r2SCAN+rVV10 predicts that LuPd(110) on LaYO3(100) (remark: this method failed a lab check: work of separation) has a work of separation of 1.89 J/m². r2SCAN+rVV10 gives P63/mmc Mg(10-10) on I4/mcm Ta2Ni(101), fit 3 a work of separation of 3.21 J/m², a shortest distance across of 2.46 Å and a contact potential of -0.266 eV.